Task: estimate the HSE06 on r²SCAN geometries result for a Zn atom (bonded to 6 O; 3.65 Å from the defect) at interstitial H (charge -1; as H on metal; nearest metals Zn at 1.7 Å, In at 1.9 Å, Zn at 2.6 Å, Ga at 2.8 Å and Ga at 3.0 Å) in amorphous InGaZnO4 generated with a cooling rate of 270 K/ps (remark: such values missed their lab check; a learned potential made the glass; usually not the lowest form at this charge).
Answer: quadrupole coupling C_Q of ⁶⁷Zn -23.9 MHz

Task: estimate the r2SCAN result for cubic W (tungsten) (Im-3m) (under a constant hydrostatic pressure of 8 GPa, in tension along [111], other stresses relaxed, stress and strain counted from the hydrostatic state).
Answer: volume change (at 15% tensile strain) 6.0 %, volume change (at 17.5% tensile strain) 7.2 %, volume change (at 20% tensile strain) 8.3 %, volume change (at 22.5% tensile strain) 9.4 %, volume change (at 25% tensile strain) 10.4 % and volume change (at 27.5% tensile strain) 11.1 %

Q: What does r²SCAN with semicore states give for an O atom (bonded to 3 Ga at 1.88 to 2.08 Å) in indium gallium oxide (amorphous, 1 In per 1 Ga) (defect-free, quenched sample 1) (remark: such values missed their lab check; a learned potential made the glass)?
A: The quadrupole coupling C_Q of ¹⁷O is 6.29 MHz.

Task: estimate the harmonic transition-state theory on RPBE//rev-vdW-DF2 result for Al–Cl bond cleavage in adsorbed AlCl on Ir(111), leaving Al* and Cl*.
Answer: log10 of the forward rate constant in s⁻¹ (200 °C) -5.4, log10 of the forward rate constant in s⁻¹ (300 °C) -2.4, log10 of the forward rate constant in s⁻¹ (400 °C) -0.2, log10 of the backward rate constant in s⁻¹ (300 °C, per site at unit coverages) 11.5 and log10 of the reaction probability per collision from the gas (300 °C) 0.0